DFT results

beta-palladium hydride by BEEF-vdW => elastic constant C$_{33}$ 180 GPa, elastic constant C$_{44}$ 60.4 GPa, elastic constant C$_{66}$ 60.4 GPa
niobium tin carbide MAX phase by r2SCAN0 => elastic constant C$_{33}$ 308 GPa, elastic constant C$_{44}$ 132 GPa, elastic constant C$_{66}$ 92.5 GPa
Ca2Fe2O5 (Pnma) by PBE+D3 => elastic constant C$_{33}$ 196 GPa, elastic constant C$_{44}$ 59.4 GPa, elastic constant C$_{66}$ 56.6 GPa
skutterudite cobalt triarsenide (Im-3, No. 204) by AM05 => elastic constant C$_{33}$ 272 GPa, elastic constant C$_{44}$ 83.5 GPa, elastic constant C$_{66}$ 83.5 GPa
Nb2AlC MAX phase (P63/mmc) by r2SCAN+rVV10 => elastic constant C$_{33}$ 316 GPa, elastic constant C$_{44}$ 149 GPa, elastic constant C$_{66}$ 112 GPa
cubic sodium bromate (P2$_1$3, No. 198) by RPBE => elastic constant C$_{33}$ 30.8 GPa, elastic constant C$_{44}$ 11.2 GPa, elastic constant C$_{66}$ 11.2 GPa; vs experiment: C44 15.05 GPa (single crystal)
rocksalt terbium nitride by BLYP => elastic constant C$_{33}$ 292 GPa, elastic constant C$_{44}$ 117 GPa, elastic constant C$_{66}$ 117 GPa
cubic sodium chlorate by MS2 => elastic constant C$_{33}$ 53.4 GPa, elastic constant C$_{44}$ 13.0 GPa, elastic constant C$_{66}$ 13.0 GPa; vs experiment: C44 11.7 GPa (single crystal, 293 K, ultrasonic)